KAlSeS (space group #5)
functional: SCAN
remark: doubtful: it includes the strain energy of another functional's geometry
energy of formation: -1.4 eV/atom

RbInSeS (space group #10)
functional: r2SCAN
energy of formation: -1.1 eV/atom

Al5P3As2 (space group #5)
functional: r2SCAN
energy of formation: -0.7 eV/atom

intermetallic CaGaAl2 (space group #62)
functional: r²SCAN+rVV10
remark: doubtful: it includes the strain energy of another functional's geometry
energy of formation: -0.4 eV/atom

hafnium vanadium tin sulfide (HfV2SnS8) (space group #6)
functional: BEEF-vdW
remark: doubtful: it relaxed to a cell whose proportions differ from the given one's by over 8%
energy of formation: -0.9 eV/atom

intermetallic HfPdAgIn (space group #216)
functional: r2SCAN
energy of formation: -0.4 eV/atom

intermetallic YCo4Sn6 (space group #121)
functional: r2SCAN
energy of formation: -0.1 eV/atom

TiNbCAs (space group #164)
functional: optB88-vdW
remark: doubtful: it includes the strain energy of another functional's geometry
energy of formation: -0.9 eV/atom

Ru16SiGe (space group #12)
functional: MACE-MPA-0 (machine-learned potential)
energy of formation: 0.0 eV/atom

intermetallic Ti6W3CoNi2 (space group #65)
functional: LDA
remark: doubtful: it includes the strain energy of another functional's geometry
energy of formation: -0.2 eV/atom

Y8Ni (space group P-62m)
functional: PBEsol
energy of formation: -0.1 eV/atom

hafnium selenide (Hf4Se) (space group #122)
functional: optB88-vdW
remark: doubtful: it includes the strain energy of another functional's geometry
energy of formation: -0.4 eV/atom